Calculated properties

HSE06 gives platinum in an interstitial position (Pt(i)) in monoclinic gallium sesquioxide (Δμi = 0 for all elements, relative to the elemental phases) (remark: a lower state may be missing; a hybrid suits this metal reservoir poorly; not checked against measurements) a formation energy with the Fermi level at midgap of 4.06 eV, a favoured charge state with the Fermi energy at the middle of the band gap of 2 e, a formation energy in the +4 charge state with the Fermi level at the valence band maximum of -3.69 eV, a formation energy in the +2 charge state with the Fermi level at the valence band maximum of -0.16 eV and a formation energy in the 0 charge state with the Fermi level at the valence band maximum of 4.93 eV.